compound	space group	system	theory	result
monoclinic Na2Ag2NpS4	No. 12	neptunium-237 Mössbauer spectra	r²SCAN	δIS (Np, rel. to NpAl2) 0.00 mm/s
monoclinic C18H12N2S2	No. 5	-	r2SCAN+SOC	spin-splitting energy ΔE (VB) 0.00 meV; conduction-band spin splitting 0.00 meV